DFT results

According to r²SCAN, a neutral Sr interstitial in SrLaAs2O8 in I-4 (24-atom cell) has a largest shift of a host atom of 0.452 Å.
According to r²SCAN, neutral hydrogen in an interstitial position in rhombohedral Mo3Zr3N4 in No. 155 (40-atom host supercell) has a largest shift of a host atom of 0.033 Å.
At the GGA-PBEsol level, a neutral gallium self-interstitial in tetragonal Ga10NiCe2 in No. 139 (26-atom host supercell) shows a largest shift of a host atom of 0.183 Å.
At the r²SCAN level, neutral hydrogen in an interstitial position in trigonal Zn4CdMgS6 in No. 156 (36-atom host supercell) shows a largest shift of a host atom of 0.519 Å.